Formula  Space group  Theory  Remark  Result
TaV4W3  Pmmm  DFT-r2SCAN  -  formation energy -0.05 eV atom⁻¹
Zn<sub>3</sub>Zr<sub>3</sub>Hf<sub>2</sub>  Immm, No. 71  DFT-r2SCAN  -  average atomic basin volume of hafnium from Bader analysis 21.2 Å^3; average atomic basin volume of zirconium from Bader analysis 17.5 Å^3; average atomic basin volume of zinc from Bader analysis 20.3 Å^3
YbMoO4Cl  P-1  DFT-r2SCAN  -  average Yb Bader charge 2.23 e; average Mo Bader charge 2.77 e; average O Bader charge -1.07 e; average Cl Bader charge -0.71 e
SnPd<sub>9</sub>Mg<sub>2</sub>  I4mm, No. 107  DFT-r2SCAN  -  ρλ figure of merit along the worst transport axis 18.6 ×10⁻¹⁶ Ω m²
BiBa<sub>3</sub>Na<sub>3</sub>As<sub>2</sub>  P-62m, No. 189  r2SCAN+rVV10  -  ratio of bulk modulus to shear modulus 1.39; longitudinal elastic wave velocity (v<sub>l</sub>) 3.57 km s⁻¹; transverse sound velocity 2.16 km s⁻¹; average speed of sound 2.39 km s⁻¹; Debye temperature θ<sub>D</sub> 225 K; κ<sub>min</sub> 0.44 W/m·K
Mo<sub>4</sub>Ti<sub>2</sub>Si<sub>5</sub>  Ibam, No. 72  DFT-r2SCAN  -  Ti 3d orbital occupancy per atom 2.9; barycentre of the filled part of the Ti 3d band referenced to the Fermi energy -2.18 eV; Mo 4d orbital occupancy per atom 5.5; barycentre of the filled part of the Mo 4d band referenced to the Fermi energy -3.04 eV; Si 3p orbital occupancy per atom 2.8; barycentre of the filled part of the Si 3p band referenced to the Fermi energy -4.17 eV
UNiBaS<sub>3</sub>  Cmcm, No. 63  DFT-HSE06  -  calculated E<sub>gap</sub> 1.04 eV
wollastonite-type CaGeO<sub>3</sub>  -  r2SCAN with spin–orbit coupling  -  bandgap (r2SCAN, SOC included) 4.28 eV
Al<sub>2</sub>Sr<sub>5</sub>F<sub>16</sub>  Ccce, No. 68  r2SCAN shifted to the HSE06 gap  -  direct absorption onset at α = 1 μm⁻¹ 9.46 eV; calculated offset of the absorption onset above the band gap 0.17 eV; direct absorption onset at α = 10 μm⁻¹ 10.35 eV; linear absorption coefficient (direct transitions, 589 nm) 0.00 per μm; ideal solar cell efficiency for a 0.5 μm thick absorber with direct absorption only 0.0 %
Ge<sub>2</sub>SbS<sub>3</sub>  P2<sub>1</sub>/m, No. 11  r2SCAN+rVV10  -  elastic shear modulus 16.6 GPa; Young's modulus E 41.2 GPa; negative ratio of transverse to axial strain 0.24; mass per unit volume 4.27 g/cm3; modulus of hydrostatic compression 22.5 GPa; A<sub>U</sub> 2.7
NpTlCl<sub>6</sub>  P-31c, No. 163  r2SCAN+U  -  site-resolved magnetic moment (Np) 2.24 Bohr magnetons; site-resolved magnetic moment (Cl) -0.07 Bohr magnetons
BaCaAg2In2  P-3m1  DFT-r2SCAN  metallic, and in good metals electrons carry most of the heat  ratio of bulk modulus to shear modulus 3.16; longitudinal elastic wave velocity (v<sub>l</sub>) 3.06 km s⁻¹; transverse sound velocity 1.44 km s⁻¹; average speed of sound 1.62 km s⁻¹; Debye temperature θ<sub>D</sub> 158 K; κ<sub>min</sub> 0.35 W/m·K